Calculated properties

With LAK on r2SCAN geometries, we obtain for an O atom (bonded to 2 Ga and 1 Zn; 2.68 Å from the defect) at an O vacancy holding two H (charge 0; as two H on metals; the missing O was bonded to 2 In, 1 Ga and 1 Zn; nearest metals In at 2.1 Å, Zn at 2.2 Å, Ga at 2.3 Å, In at 2.6 Å and Zn at 3.0 Å) in InGaZnO4 in the amorphous phase (remark: such values missed their lab check; a learned potential made the glass) a nuclear quadrupole coupling constant C_Q of ¹⁷O of 5.31 MHz.